Calculated properties

When Hg₃AsS₄Cl (No. 186) (structure relaxed at the r²SCAN level) is calculated with G₀W₀@r²SCAN, plus r²SCAN's shift by spin-orbit coupling, the calculated minimum vertical gap between the valence and conduction bands is 3.01 eV.
We ran AM05 on Ba₃InS₄Cl (No. 140) and found that its calculated minimum vertical gap between the valence and conduction bands is 2.90 eV.
Experiment gives Bi2Mo3O12 (P21/c) a band gap of 2.88 eV. When dibismuth trimolybdenum dodecaoxide (No. 14) is calculated with B3LYP, the calculated minimum vertical gap between the valence and conduction bands is 4.44 eV.
When antifluorite sodium oxide is calculated with PBE0, the calculated minimum vertical gap between the valence and conduction bands is 4.18 eV.